Calculated properties

Sn4PtS10 (P-3m1), neutral Pt-on-Sn antisite (site 2 of 2), 45-atom simulation cell, with respect to the elemental phases
functional: GGA-PBEsol
remark: doubtful: it includes the strain energy of another functional's geometry
E_f: -0.7 eV

Ta2Mo3CrN6 (C2/m)
functional: GGA-PBEsol
average DOS within approximately ±0.4 eV of the Fermi level: 0.430 states/eV per atom